Task: estimate the HSE06 on r2SCAN geometries result for an O atom (neighbours Ga at 1.87 Å (which has 4 O), Ga at 2.03 Å (4 O), In at 2.21 Å (5 O), In at 2.28 Å (5 O); 2.63 Å from the defect) at interstitial H (charge -1; as H on metal; nearest metals Ga at 1.6 Å, In at 2.6 Å, Zn at 2.7 Å, In at 3.4 Å and Ga at 3.6 Å) in low-density a-InGaZnO<sub>4</sub> (ρ = 4.75 g/cm³) (remark: such values missed their lab check; a learned potential made the glass; usually not the lowest form at this charge).
Answer: ¹⁷O quadrupolar coupling constant C_Q -2.77 MHz and quadrupolar asymmetry parameter η<sub>Q</sub> 0.17